r²SCAN+rVV10 predicts that a surface O atom (bonded to H and Al; accepting an H bond from O; 0.5 Å below the surface's top heavy atom) of OH-terminated amorphous Al2O3 (7.2 OH nm⁻²) (remark: one small patch, and a learned potential made the glass; the surface is metastable, as it has a lower form) has a bond distance R(O–H) of 0.96 angstrom, a bond distance R(O–Al) of 1.74 angstrom and a H···A contact length of the accepted hydrogen bond (D = O) of 1.89 angstrom.